Calculated properties

When rock-salt ScN (Fm-3m) (-3% biaxial strain in the (001) plane) is calculated with GGA-PBEsol, the density of states within about 0.2 eV of the Fermi level is 0.037 states/eV per atom, the energy relative to the unstrained cell is 34.43 meV/atom and the mean in-plane stress, positive in tension is -17.44 GPa.

When Al2RhRu (P4/mmm) is calculated with r2SCAN meta-GGA, the density of states within about 0.2 eV of the Fermi level is 0.375 states/eV per atom and the mean Fermi velocity is 5.994 10⁵ m/s.